DFT results

r²SCAN+rVV10 predicts that the etch step (*Ge)(*Si)(*SiH)GeF + HF(g) + H2O(g) → (*Ge)(*Si)GeF2 + *SiH2 + H2O(g) (HF breaking the Ge-Si dimer bond, with H2O as the proton's relay) on hydrogen-passivated Si$_{0.5}$Ge$_{0.5}$(100)-2×1 surface with a single H bonded to every dimer atom (at the Ge initially bonded to F (1.77 Å), Si (2.40 Å), Si (2.46 Å) and Ge (2.44 Å), breaking its 2.46 Å bond, 1.22 nm² cell) (remark: one random arrangement of the alloy) has a dipole change Δμ per cell along the outward surface normal (TS minus starting surface) of 0.38 e Å, a Hirshfeld charge at the saddle point on the Ge atom taking part in the reaction of 0.27 e, a Hirshfeld charge at the saddle point on the Si atom taking part in the reaction of -0.06 e, a Hirshfeld charge at the saddle point on the F atom taking part in the reaction of -0.17 e, a Hirshfeld charge at the saddle point on the O atom taking part in the reaction of -0.11 e and a Δμ$_⊥$ per cell (outward positive, post-step minus pre-step surface, any gas product gone) of -0.04 e Å. r²SCAN+rVV10 predicts that the etch step F2(g) → F (on the site's neighbour Ge) + F (on the site's own Ge), with the surface's Ge-Ge (the named bond) parted (the first reaction of F2 near the Ge-Ge chain bond of (*Ge)(*GeH)2GeF) on H-terminated Ge(110) (one H per surface Ge atom) (1.36 nm² supercell) has a change in surface-normal dipole per cell with products adsorbed vs. the pre-reaction surface (outward positive) of -0.11 e Å.